Computed values

Task: estimate the DFT-r2SCAN result for a nanosheet of vanadium tin sulfide (VSnS₄) (in the unit cell of NbSnS₄).
Answer: density of electronic states g(E) within roughly 0.2 eV on either side of the Fermi level 0.239 states/eV per atom, spin polarization around the Fermi energy 95.73 % and maximum atom-resolved spin moment 1.074 μ_B

Task: estimate the GW (G₀W₀@PBEsol) result for In2GaAlN4 (space group P3m1).
Answer: calculated smallest direct gap 1.061 eV